Computed values

amorphous In-Ga mixed oxide with a molar In-to-Ga ratio of 1:1, Ga atom (bonded to 4 O; 3.82 Å from the defect) at an O vacancy (charge +2; the missing O was bonded to 3 In and 1 Ga; nearest metals In at 2.2 Å, Ga at 2.3 Å, In at 2.5 Å, In at 2.6 Å and Ga at 3.8 Å) by DFT-r2SCAN (remark: not checked against measurements; a learned potential made the glass; without the cell's charged background, about 0.2 eV higher per unit of positive charge; with the core hole its sign may differ) => initial-state ΔBE(Ga 1s) vs. the Ga mean in the defect-free film -0.14 eV, initial-state ΔBE(Ga 1s) vs. the same atom without the defect 0.01 eV
amorphous In-Ga-Zn oxide (In:Ga:Zn = 1:4:1), Ga atom (bonded to 4 O; 3.92 Å from the defect) at an O vacancy holding one H (charge -1; as H on metal; the missing O was bonded to 1 In and 2 Ga; nearest metals Ga at 1.4 Å, In at 1.9 Å, Ga at 2.1 Å, In at 3.4 Å and Ga at 3.5 Å) by DFT-r2SCAN (remark: not checked against measurements; a learned potential made the glass; metals trap two of the electrons, and in HSE06 such forms are almost never as stable as charge +1; without the cell's charged background, about 0.2 eV higher per unit of positive charge; with the core hole its sign may differ) => initial-state ΔBE(Ga 1s) vs. the Ga mean in the defect-free film -0.39 eV, initial-state ΔBE(Ga 1s) vs. the same atom without the defect -0.12 eV
amorphous indium gallium zinc oxide with an atomic ratio of In:Ga:Zn = 2:1:3, Ga atom (bonded to 4 O; 3.44 Å from the defect) at an O vacancy (charge +2; the missing O was bonded to 1 In, 1 Ga and 2 Zn; nearest metals Zn at 2.1 Å, Zn at 2.2 Å, In at 2.4 Å, Ga at 2.5 Å and In at 3.0 Å) by DFT-r2SCAN (remark: not checked against measurements; a learned potential made the glass; without the cell's charged background, about 0.2 eV higher per unit of positive charge; with the core hole its sign may differ) => initial-state ΔBE(Ga 1s) vs. the Ga mean in the defect-free film 0.16 eV, initial-state ΔBE(Ga 1s) vs. the same atom without the defect 0.26 eV
amorphous InGaZnO₄ generated with a cooling rate of 270 K/ps, Ga atom (bonded to 5 O; 3.68 Å from the defect) at an O vacancy holding two H (charge 0; as two H on metals; the missing O was bonded to 3 Zn; nearest metals Zn at 1.6 Å, Zn at 2.1 Å, Zn at 2.3 Å, Zn at 3.1 Å and In at 3.7 Å) by DFT-r2SCAN (remark: not checked against measurements; a learned potential made the glass; with the core hole its sign may differ) => initial-state ΔBE(Ga 1s) vs. the Ga mean in the defect-free film 0.29 eV, initial-state ΔBE(Ga 1s) vs. the same atom without the defect 0.00 eV